DFT results

PdNi3Ge2Si2 (space group Pm), +2% biaxial strain in the (001) plane / GGA-PBE / density of states within about 0.2 eV of the Fermi level 0.318 states/eV per atom / energy relative to the unstrained cell 5.466 meV/atom / mean in-plane stress, positive in tension 3.299 GPa
ZrNb2N3 (space group Immm), +2.4% (100) biaxial strain / LDA (VWN) / density of states within about 0.2 eV of the Fermi level 0.392 states/eV per atom
TiSe2 (titanium(IV) selenide), 2D slab, -1.5% in-plane biaxial strain / GFN1-xTB (tight binding) / density of states within about 0.2 eV of the Fermi level 0.549 states/eV per atom / energy relative to the unstrained cell 1.575 meV/atom / mean in-plane stress, positive in tension -0.547 N/m
CoNiSi2 (space group P21) / GGA-PBE / density of states within about 0.2 eV of the Fermi level 0.403 states/eV per atom